At the GGA-PBEsol level, Na$_{4}$OBr$_{2}$ [I4/mmm] shows an average high-frequency dielectric constant of 3.074 and a mean long-wavelength refractive index of 1.753.
At the HSE level, GaNbO4 [I-4] shows a theoretical maximum gap around the Fermi energy of 6.571 eV and a theoretical HOMO-LUMO gap of 6.571 eV.
At the MS-PBEl level, a Sn$_\text{In}$ center (site 1 of 2) in In$_{4}$GaAlAs$_{6}$ [C222] (1 out of 8) (remark: doubtful: it includes the strain energy of another functional's geometry) shows a substitution energy E$_{sub}$ of 0.85 eV.
According to HSEsol, Al$_{2}$CO(110) surface [I$\bar{4}$2d] (thickness t = 6.2 Å) (remark: doubtful: it includes the strain energy of another functional's geometry) has a γ$_{surf}$ of 1.91 J m⁻².
According to MVS, a Zr$_\text{Y}$ center in YPtSi [Pnma] (1 out of 8) has a DOS within ~0.4 eV of E$_{F}$ of 0.361 states/eV per atom.
According to LAK, anatase TiO$_{2}$ (remark: doubtful: it includes the strain energy of another functional's geometry) has a heat of formation of -3.40 eV/atom. As measured, TiO2 (I41/amd) has a formation enthalpy of -935 kJ/mol (anatase, 298 K).
According to HSE, BaPd$_{2}$Sb$_{2}$(100) surface [P4/nmm] (thickness t = 9.4 Å) has an electron work function of 3.83 eV.
According to r²SCAN, Y$_{5}$Sc$_{4}$Rh$_{4}$(110) surface [I4/m] (thickness t = 8.3 Å) has a γ$_{surf}$ of 1.20 J m⁻².
At the r2SCAN-L level, a sheet of HfZrSnSe6 [R3] (1 layer) shows an E$_{vac}$ − E$_{CBM}$ of 5.54 eV.
At the TASK level, CuZn$_{3}$Ga [Cmcm] shows a theoretical band-gap energy of 0.00 eV.
According to HSEsol, an Er$_\text{Y}$ center in scheelite-type YVO$_{4}$ (1 out of 8) (remark: doubtful) has a theoretical maximum gap around the Fermi energy of 4.317 eV. When undoped YVO4 (I41/amd) is measured, the band gap is 3.5 eV.
At the GW (G₀W₀@r2SCAN) level, a neutral V$_\text{Se}$ center (next to 1 In) in YInSe$_{3}$ [P3m1] (supercell of 35 atoms) shows a theoretical maximum gap around the Fermi energy of 2.088 eV and a theoretical HOMO-LUMO gap of 2.088 eV.
At the PET-MAD-S 1.6 (machine-learned potential) level, Nb$_{2}$RuSi$_{2}$ [P4/mbm] shows a Voigt–Reuss–Hill shear modulus of 113.8 GPa, a Hill-averaged Young's modulus of 285.8 GPa, a single-crystal elastic constant C11 of 369.9 GPa, a single-crystal elastic constant C12 of 171.8 GPa, a single-crystal elastic constant C13 of 92.67 GPa and a single-crystal elastic constant C33 of 319.3 GPa.
At the r2SCAN+rVV10 level, a Se$_\text{S}$ center in Pd$_{3}$In$_{2}$S$_{2}$ [R$\bar{3}$m] (1 out of 8) shows a substitution energy E$_{sub}$ of 0.26 eV.
According to r²SCAN, the (110) surface of Y2Sc3 [I4/mmm] (9.5 Å film) has an electron work function of 2.77 eV.
At the r2SCAN+D3(BJ)-ATM level, a W$_\text{Ag}$ center in AgNCO [P2$_{1}$/m] (1 out of 8) (remark: doubtful: it includes the strain energy of another functional's geometry) shows a substitution energy E$_{sub}$ of 3.97 eV.